1. anatase-phase TiO2 in which 1 Mg and 1 W replace Ti atoms in a cell of 16 formula units, lowest-energy configuration found, zero stress, space group Pmm2: r2SCAN+rVV10 (remark: not checked against measurements) average Ti–ligand bond length 1.943 angstrom, ECN of Ti 5.9, average Mg–ligand bond length 2.028 angstrom, ECN of Mg 5.9, average W–ligand bond length 1.905 angstrom, ECN of W 5.9
2. (101)-oriented TiO2/GeO2 superlattice in the rutile structure, 2/2 cation-plane stacking, zero stress, P21/c symmetry: r2SCAN+rVV10 (remark: not checked against measurements) average Ti–ligand bond length 1.940 angstrom, shortest Ti–X bond (X = any bonded atom) 1.860 angstrom, ECN of Ti 5.8, largest titanium shift from the ideal position 0.14 angstrom, average Ge–ligand bond length 1.898 angstrom, shortest Ge–X bond (X = any bonded atom) 1.872 angstrom